| Formula | Symmetry | Method | Compression modulus [GPa] |
|---|---|---|---|
| Ba2Pd6GeAs | R-3m | r2SCAN | 92 |